DFT results

Compound & Space group & System & Functional & Result \\
\hline
tetragonal InY$_3$Te$_6$ (001) surface & I4$_1$/amd & - & r2SCAN & ionization potential 5.38 eV \\
cubic BaMgTe$_2$O$_6$ & Pa$\bar{3}$ & - & r2SCAN & calculated E$_g$^dir 3.37 eV \\
tetragonal BeNi$_{11}$Ge$_4$ & I4/mmm & - & r2SCAN & net magnetic moment μ 0.00 μ_B/atom \\
tetragonal Sc$_2$MgO$_4$ & I$\bar{4}$2d & spin-paired calculation & r2SCAN+U & calculated E$_g$^dir 4.51 eV \\